DFT results

Calculations on monoclinic Ge2SiN4 (P21/m) with PBEsol (remark: doubtful: it includes the strain energy of another functional's geometry) yield a formation energy per atom of -0.58 eV/atom.
With r²SCAN, we obtain for rutile TiO2 (remark: doubtful: it includes the strain energy of another functional's geometry) a formation energy per atom of -3.36 eV/atom. In the lab, it shows a formation enthalpy of -945 kJ/mol, or -3.26 eV/atom (rutile, 298 K).
With PBE, we obtain for orthorhombic CrB4 (Immm) (remark: doubtful: it includes the strain energy of another functional's geometry) a formation energy per atom of -0.29 eV/atom.
With PBEsol, we obtain for rhombohedral ZnAl3C3 (R3m) a formation energy per atom of 0.19 eV/atom.